First-principles data

OFR2 run on wurtzite cadmium sulphide finished: a = 4.136 angstrom, c = 6.721 angstrom [measured: a = 4.14, c = 6.71 Å (wurtzite, 300 K)]
rVV10 run on lacunar spinel GaMo4S8 (space group F-43m) finished: a = 9.880 angstrom [measured: a = 9.73 Å (single crystal, X-ray diffraction)]